Calculated properties

Crystal; Symmetry; Case; Theory; Remark; Result
isolated-molecule (gas-phase) reaction Sb(N(CH3)2)3 + N2H4 → Sb(N(CH3)2)2(NH2NH) + HN(CH3)2; -; -; ωB97M-V//ωB97X-D3(BJ); "this method missed its lab check on activation energies; part of the path wasn't followed, so the barrier may be higher"; activation enthalpy at 298 K (from separated reactants, singlet path) 61.6 kJ/mol
diamond cubic Si; Fd-3m, #227; nitrogen substitutional adjacent to a tin substitutional (N_{Si}–Sn_{Si}), total magnetic moment 0 μB for q = +1 and 1 μB for q = 0; r2SCAN; such energies were too low in their lab check; "vertical emission energy if radiative (electron capture at charge +1) 0.27 eV; vertical photoionization energy (electron release from charge 0) 0.63 eV; vertical emission energy if radiative (hole capture at charge 0) 0.15 eV; vertical photoionization energy (hole release from charge +1) 0.50 eV"
low-quartz SiO2 (0001) surface covered with geminal silanols at 9.7 OH groups per nm²; -; etch step (*O)2SiF(OH) + HF(g) + HF(g) → (*O)2SiF2 + HF(g) + H2O(g) (HF replacing OH, with a second HF as the proton's relay), cell area 1.44 nm²; r2SCAN+rVV10; -; change in the cell's outward dipole (after the step, with any gaseous product gone, from the surface before the step) -0.01 e Å
GaN(0001), with NH2 on three in four of the top Ga atoms and NH3 on the rest, after replacing 2.9 NH2 per nm² by Br; -; reaction NH2(surface) + 1/2 Br2(g) → Br(surface) + 1/2 N2(g) + H2(g), 1.05 nm² cell; RPBE//r2SCAN+rVV10; "not checked against measurements; a rebuilt layer, which a real surface needn't reach; the polar slab has an unscreened field"; mean reaction energy (from zero up to this coverage) -0.88 eV
hydroxylated α-Al2O3 (0001) facet with bridge-bonded OH at a surface concentration of 15.3/nm²; -; "C atom (in C4FeO4; bonded to O and Fe; C-O 1.15 Å, C-Fe 1.75 Å; one of 2 alike) of the adsorbed product of the step Fe(CO)5 → Fe(CO)4* + CO, coverage 0.73 × 10¹⁴ cm⁻²"; r2SCAN ΔSCF on r2SCAN+rVV10 geometries; "not checked against measurements; the product may have lower forms"; initial-state part of the C 1s shift (relative to C bonded to O and Fe in gaseous Fe(CO)5, a mean over 5 such atoms) -1.67 eV
amorphous InGaZnO4 of low density (4.75 g/cm³); -; "In atom (bonded to 5 O; 3.77 Å from the defect) at interstitial H (charge -1; as a hydroxyl; nearest metals Zn at 2.6 Å, Zn at 2.7 Å, In at 3.0 Å, Ga at 3.5 Å and In at 3.8 Å)"; LAK on r2SCAN geometries; "such values missed their lab check, which had only other elements; a learned potential made the glass; the structure isn't a minimum in HSE06; metals trap two of the electrons, and in HSE06 such forms are almost never as stable as charge +1; includes a lasting rearrangement of the glass"; quadrupole coupling C_Q of ¹¹⁵In 253 MHz
EtCpH adsorbed on Ni/Si-terminated NiSi(111) precovered with 1.9 (EtCp) per nm²; -; 1.54 nm² cell, EtCpH: 1-ethylcyclopentadiene; optB88-vdW//rev-vdW-DF2; "the same calculation in rev-vdW-DF2 missed its lab check on clean surfaces; the clean surface's cell may differ in width"; change in adsorption energy from the clean surface (positive if weaker) 0.19 eV
amorphous Ga2O3; -; "Ga atom (neighbours O at 1.85 and 1.88 Å; H at 1.71 Å; nearest metal Ga at 3.01 Å; 1.71 Å from the defect) with the most spin in its sphere at an O vacancy holding one H (charge 0; as H on metal; the missing O was bonded to 3 Ga; nearest metals Ga at 1.9 Å, Ga at 2.2 Å, Ga at 2.3 Å, Ga at 3.0 Å and Ga at 3.5 Å)"; HSE06 on r2SCAN geometries; "a learned potential made the glass; this form is never the stable one in HSE06"; "net s spin on the atom (in its PAW sphere) 0.220 electrons; net p spin on the atom (in its PAW sphere) 0.127 electrons; net d spin on the atom (in its PAW sphere) 0.004 electrons"
wurtzite AlN; P63mc; Hf on Al's site next to Zn on Al's site, in its lowest form at each charge; HSE06; not checked against measurements; "relaxation volume (charge 0) 11.5 Å³; slope of the formation energy with tensile biaxial strain in the (001) plane (charge 0) -281 meV/%; slope of the formation energy with tensile strain under uniaxial stress along [100] (charge 0, minimum over orientations) -101 meV/%; slope of the formation energy with tensile strain under uniaxial stress along [100] (charge 0, maximum over orientations) -97 meV/%"
4H-SiC (P63mc) with S on 6.25% of the C sites (3.0×10²¹ cm⁻³); -; periodic array of neutral dopants, site beside 4 Si (hexagonal), at the undoped r2SCAN lattice, site symmetry 3m, no spin-orbit coupling; HSE06 on r2SCAN geometries; "not checked against measurements; the structure may be peculiar to so small a cell; another form is close in energy, and other methods may prefer it"; "shift of the valence band edge on doping (aligned at the host's cores) -0.090 eV; spectral weight kept by the valence band edge 95 %; share of the valence band edge on S 14 %"
H_i near the SiO2/Si(001) interface in model 2; -; 1.2 Å into the Si from interface 1, bonded to 2 Si at charge +1, bonded to 1 O at charge -1; HSE06; "one site in one model; the H stays a proton, with its electrons on the stack's own atoms; this method missed its lab check"; effective correlation energy U (charge 0) 0.27 eV
clean TiN(100); -; "surface Ti atom (bonded to 5 N, and to O of the adsorbate; 0.2 Å above the adsorbate-free surface's top heavy atom) beside intact adsorbed HCHO, coverage 0.86 × 10¹⁴ cm⁻²"; RPBE ΔSCF on r2SCAN+rVV10 geometries; its lab check passed, but had no case like this; core-level Ti 2p3/2 binding-energy shift (relative to the substrate's own line) 0.65 eV